- Cs2Cu2SSe [Amm2], neutral Cu-on-S antisite, 36-atom cell: LDA total spin magnetic moment of the cell 1 Bohr magnetons, largest single-site spin moment (m_max) 0.396 Bohr magnetons
- cubic perovskite TlMnCl3 [Pm-3m], Br substituting for Cl, 1 in 18: PBEsol total spin magnetic moment of the cell 0.000 Bohr magnetons, largest single-site spin moment (m_max) 4.267 Bohr magnetons
- IrO12Y6 [R-3], point defect Hf_Y, site fraction 1/12: r²SCAN total spin magnetic moment of the cell 5 Bohr magnetons, largest single-site spin moment (m_max) 1.548 Bohr magnetons
- Cl3KTc [Cc], point defect Se_Cl (site 1 of 6), site fraction 1/24: r2SCAN+rVV10 total spin magnetic moment of the cell 1 Bohr magnetons, largest single-site spin moment (m_max) 0.427 Bohr magnetons